compound & case & theory & remark & result \\
\hline
a-SiO$_{2}$ slab with 4.1 surface OH per nm² & reaction O-H* + HfI4 → O-HfI3* + HI at a full inhibitor layer of acetic acid (bound by AcOH + OH* → C2H3O2* + H2O; 3.4 per nm²), 1.45 nm² of surface per supercell & rev-vdW-DF2//r²SCAN+rVV10 & not checked against measurements; one patch of a glass that a learned potential made; the slab has a lower form & ΔE, separated reactants → adsorbed products -0.70 eV; reaction energy from the separated reactants to the separated products -0.35 eV \\
amorphous InGaZnO4 of low density (4.75 g/cm³) & In atom (bonded to 5 O at 2.06 to 2.40 Å), defect-free, quenched sample 5 & LAK on r²SCAN geometries & such values missed their lab check, which had only other elements; a learned potential made the glass & ¹¹⁵In quadrupolar coupling constant C_Q 159 MHz \\